Q: What does ωB97X-D3(BJ) give for the gas-phase ligand exchange Ti(N(CH3)2)3Cp + Zn(C2H5)2 → Ti(N(CH3)2)2(C2H5)Cp + Zn(N(CH3)2)(C2H5)?
A: The entropy of reaction at 298 K and 1 bar is 5.0 J/(mol K) and the ΔZPE of reaction is -0.6 kJ/mol.

Q: What does optB88-vdW//rev-vdW-DF2 give for the reaction C6H6* → cyclo[CCHCHCHCHCH]* + H* on Pt(111) (remark: the same calculation in rev-vdW-DF2 missed its lab check)?
A: The forward activation barrier from the adsorbed reactant is 1.64 eV and the transition-state energy relative to the gas-phase reactant is -0.19 eV.

Q: What does HSE06 on r2SCAN geometries give for As-doped CdTe (F-43m, 9.0×10²⁰ cm⁻³, 6.25% of Te sites substituted) (periodic array of neutral dopants, at the undoped r2SCAN+rVV10 lattice, no spin-orbit coupling) (remark: this method missed its lab check)?
A: The Moss–Burstein shift from rigid-band doping of the pure host to the same hole concentration is 0.392 eV, the rigid-band optical mass of the undoped host at the same hole density is 0.616 m₀ and the unscreened plasma frequency ħω_p (rigid-band model of the undoped host, same hole density) is 1.42 eV.

Q: What does HSE06//r2SCAN+rVV10 give for the (0001) surface of AlN with an F : top-Al ratio of 3 : 4, loaded with 6.0 HF/nm² (1.00 nm² cell) (remark: a rebuilt layer, which a real surface needn't reach; the polar slab has an unscreened field)?
A: The E_VBM − E_vac for the upper half of the slab is -7.85 eV.

Q: What does r2SCAN meta-GGA give for the vacancy-boron pair (VSi–BSi) in zinc-blende Si0.5Ge0.5 (an ordered alloy, net spin 2 μB at charge -1 and 1 μB at charge -2) (remark: the spin is unsure; the pair isn't bound at some charges)?
A: The mass-weighted structural difference ΔQ = (Σ m_i ΔR_i²)^½ between charge states -1 and -2 is 2.98 amu^½ Å and the largest single-atom relaxation between charge states -1 and -2 is 0.20 Å.

Q: What does DD-PBE0 on HSE06 geometries give for the titanium-aluminum pair (TiHf–AlHf) in monoclinic HfO2 [P2_1/c] (charge 0, spin 1/2, about C1 symmetry, nucleus: Ti with 7 O at 1.89 to 2.31 Å, part of the defect, 2.24 Å from the atom with the most spin) (remark: a lower, rearranged state exists)?
A: The Voronoi spin population of the atom is -0.021 electrons.

Task: estimate the r2SCAN meta-GGA result for an In atom (bonded to 5 O at 2.03 to 2.32 Å) in In-Ga-O in the amorphous phase (In:Ga at. ratio 1:2) (defect-free, quenched sample 7) (remark: such values missed their lab check, which had only other elements; a learned potential made the glass).
Answer: ¹¹⁵In nuclear quadrupole coupling constant (C_Q) -258 MHz and asymmetry parameter η of the electric field gradient tensor 0.69

Task: estimate the HSE06 hybrid DFT result for molybdenum in an interstitial position (Mo_i) in sapphire (Al2O3) (charge +2, spin 1, about S6 symmetry, nucleus: Mo with 6 O at 2.07 Å and 2 Al at 2.30 Å, part of the defect and with the most spin) (remark: transition-metal guests' couplings missed their lab check; the orbital term is left out, and may be large).
Answer: ⁹⁵Mo hyperfine A-tensor eigenvalue with the smallest absolute value 91.2 MHz, intermediate-magnitude principal value of the ⁹⁵Mo hyperfine tensor 91.2 MHz, largest-magnitude principal value of the ⁹⁵Mo hyperfine tensor 125 MHz and ⁹⁵Mo isotropic HFCC due to spin polarization of the core electrons 15.4 MHz

Q: What does PBE0-D3(BJ)//ωB97X-D3(BJ) give for the gas-phase dissociative ionization e⁻ + Co(vtms)(CO)(NO) → Co(CO)(NO)⁺ + SiMe3(vinyl) + 2 e⁻ (vtms: vinyltrimethylsilane) (remark: not checked against measurements)?
A: The thermochemical threshold at 0 K is 9.03 eV.

Q: What does binary-encounter-Bethe (BEB) theory on G0W0 levels//ωB97X-D3(BJ) give for gaseous As(OH) (name: hydroxoarsenic) (remark: not checked against measurements)?
A: The σ_ion (total, electron impact, 70 eV) is 6.03 Å², the σ_ion (total, electron impact, 100 eV) is 5.77 Å², the σ_ion (total, electron impact, 200 eV) is 4.50 Å², the σ_ion (total, electron impact, 500 eV) is 2.62 Å² and the σ_ion (total, electron impact, 1000 eV) is 1.58 Å².

Q: What does r2SCAN+rVV10 give for a slab model of the tetragonal ZrO2 (101) surface (P42/nmc, free-standing, 6 cation layers) (indexed on a 3.6 × 3.6 × 5.2 Å cell, bare, doped with 1 Y for Zr and 1 interstitial H per 45 Å² cell, dopants in the second cation layer) (remark: not checked against measurements)?
A: The mean bond-vector displacement upon doping in cation plane 1 from the face nearest the dopants is 0.54 Å, the mean bond-vector displacement upon doping in cation plane 2 from the face nearest the dopants is 0.33 Å, the mean bond-vector displacement upon doping in cation plane 3 from the face nearest the dopants is 0.09 Å, the mean bond-vector displacement upon doping in cation plane 4 from the face nearest the dopants is 0.03 Å, the mean bond-vector displacement upon doping in cation plane 5 from the face nearest the dopants is 0.01 Å and the mean bond-vector displacement upon doping in cation plane 6 from the face nearest the dopants is 0.02 Å.

Q: What does transition-state theory on HSE06-D3(BJ)//r2SCAN+rVV10 with a CCSD(T) cluster correction give for the etch step (*Si)GeH2(OH) + H(g) → *Si• + GeH3(OH)(g) (H• breaking the last Ge-Si back bond, from the Ge side) on Si(111), with one H on each top Si atom (1.15 nm² cell) (remark: this method missed its lab check on barriers; a lower path may exist; for an etchant aimed at that atom, though a free one may go elsewhere; semilocal DFT tends to lower or remove radicals' barriers)?
A: The log10 of the elementary-step rate per free surface site in s⁻¹ from the gas at p = 1 Torr and T = 25 °C is 0.4, the log10 of the elementary-step rate per free surface site in s⁻¹ from the gas at p = 1 Torr and T = 250 °C is 2.5 and the log10 of the elementary-step rate per free surface site in s⁻¹ from the gas at p = 1 Torr and T = 600 °C is 3.7.

Task: estimate the harmonic transition-state theory on optB88-vdW//rev-vdW-DF2 result for the dissociation of adsorbed HCOOH to adsorbed HCO and OH on the Mo(110) surface with PF3 preadsorbed at a coverage of 3.6 nm⁻² (1.12 nm² cell) (remark: the same calculation in rev-vdW-DF2 missed its lab check on clean surfaces' barriers).
Answer: log₁₀ of the forward rate constant k_f (s⁻¹) at 200 °C 11.2, log₁₀ of the forward rate constant k_f (s⁻¹) at 300 °C 11.6, log₁₀ of the forward rate constant k_f (s⁻¹) at 400 °C 11.9 and log10 of the reverse reaction rate per site in s⁻¹ at unit coverages and 300 °C -2.9

Task: estimate the r2SCAN ΔSCF result for Zn on In's site next to Zn on In's site in bixbyite In2O3 [Ia-3] (charge 0, on the In site with 6 O at 2.13 to 2.23 Å, atom: In with 5 O at 2.10 to 2.20 Å, 3.5 Å from the defect) (remark: such values missed their lab check, which had only other elements).
Answer: indium 3d core-electron binding energy minus its value at the same site in the defect-free lattice 0.25 eV, In 3d XPS chemical shift vs. the mean of all indium sites in the defect-free crystal 0.26 eV, initial-state contribution to the In 3d core-level shift relative to the same site in the perfect crystal 0.30 eV and screening contribution to the In 3d binding-energy shift with respect to the corresponding site in the pristine crystal -0.05 eV

Q: What does ωB97M-V/C-PCM//B3LYP-D4 give for the Si-N cleavage reaction in silicon nitride wet etching by aqueous H2F3⁻ (model cluster Si(NH2)2(OH)-N(SiH3)2) (3 further explicit waters, etchant at 1 mol/L, associative path) (remark: this method missed its lab check; the vibrations don't confirm a saddle)?
A: The ΔG(isolated reactants → TS3) at 25 °C with the Si-F bond forming in TS3 is -6.6 kJ/mol.

Task: estimate the LAK on r2SCAN geometries result for a Zn atom (bonded to 4 O; 3.46 Å from the defect) at an O vacancy with one H 3.9 Å away (charge -1; as H on metal; the missing O was bonded to 2 Ga and 1 Zn; the metals nearest to the vacant site are Zn at 1.2 Å, Ga at 1.8 Å, Ga at 2.2 Å, Zn at 3.1 Å and Zn at 3.6 Å) in In-Ga-Zn oxide (amorphous, 1:3:2 metal atomic ratio) (remark: such values missed their lab check; a learned potential made the glass; metals trap two of the electrons, and in HSE06 such forms are almost never as stable as charge +1; includes a lasting rearrangement of the glass).
Answer: C_Q(⁶⁷Zn) -19.5 MHz

Task: estimate the rev-vdW-DF2 result for the band of the In-O stretch of O bonded to two Ga and In (mixed with the Ga-O stretch of O bonded to two Ga and In; skeletal bend at Ga bonded to five O; one mode per cell) at the reacting site before the step O-GaMe2* + H2O → O-GaMe(OH)* + CH4 (earlier: GaMe3 binds at O-H and loses Me as CH4) on amorphous InGaZnO4 with a surface OH density of 6.9 nm⁻² (1.2 nm² cell) (remark: such values missed their lab check in r2SCAN+rVV10; one small patch, and a learned potential made the glass).
Answer: harmonic frequency 639 cm^-1

Q: What does r2SCAN on HSE06 geometries give for the scandium-carbon pair (ScHf–CO) in ordered Hf0.5Zr0.5O2 [Pc] (polar orthorhombic phase, Hf and Zr in alternate (001) planes, charge +2, spin 1/2, on the O site with 1 Hf and 2 Zr at a mean 2.11 Å, about C1 symmetry, nucleus: Zr with 6 O at 2.02 to 2.35 Å and 1 C at 2.22 Å, 2.22 Å from the atom with the most spin) (remark: the isotropic part lacks core polarization; in a test radical the isotropic part was over 25% off the all-electron value)?
A: The axial hyperfine parameter b of ⁹¹Zr (defined by A∥ = a + 2b) is -10.9 MHz.

Task: estimate the optB86b-vdW on r2SCAN geometries result for Na on W's site in W2C [P-31m] (remark: not checked against measurements).
Answer: Na impurity formation energy, referenced to bulk Na and bulk W 1.85 eV

Task: estimate the r2SCAN+rVV10 result for the reaction O-H* + SnMe(NMe2)3 → O-SnMe(NMe2)2* + HNMe2 (first ligand exchange) on hydroxylated rutile SnO2 (110) surface with terminal and bridging OH densities of 4.7 and 4.7 nm⁻² respectively (1.29 nm² cell) (remark: this method missed its lab check on barriers; no saddle was found; sensitive to the slab's thickness; the barrier from the intact adsorbed state is unknown).
Answer: activation energy from the start of the reaction path 0.00 eV and ΔE‡_overall, largest rise from any state to a subsequent one, desorption step included 0.66 eV

Task: estimate the r2SCAN on HSE06 geometries result for S on N's site next to a vacancy of Ga in wurtzite GaN [P63mc] (charge +1, spin 3/2, about C3v symmetry, nucleus: Ga with 4 N at 1.93 to 1.94 Å, 1.94 Å from the atom with the most spin, mean of 3 alike) (remark: the ground state is unsure).
Answer: ⁶⁹Ga quadrupole coupling constant 10.1 MHz and Voronoi spin population of the atom -0.003 electrons

Task: estimate the DD-PBE0 on HSE06 geometries result for a copper substitutional on yttrium (CuY) in bixbyite Y2O3 (charge +2, spin 1, on the Y site with 6 O at a mean 2.28 Å, about C1 symmetry, nucleus: Cu with 4 O at 1.85 to 1.90 Å, part of the defect, 3.05 Å from the atom with the most spin) (remark: transition-metal guests' couplings missed their lab check; a lower, rearranged state exists).
Answer: ⁶³Cu isotropic hyperfine constant -6.55 MHz and ⁶³Cu anisotropic hyperfine constant b (A∥ = a + 2b) 3.53 MHz

Task: estimate the r2SCAN with HSE06 band edges result for Re on Zn's site in zinc-blende ZnS [F-43m] (remark: such peaks were too low in GaN).
Answer: vertical emission energy for radiative hole capture by the 0 state 1.96 eV

Q: What does r2SCAN+rVV10 give for the 4H-SiC(000-1) surface with every top C atom bearing one H, once 3.1 HF/nm² have been adsorbed (0.98 nm² cell) (remark: a rebuilt layer, which a real surface needn't reach; on the hexagonally stacked one of this polytype's two terraces)?
A: The number of cleaved back bonds in the supercell is 3.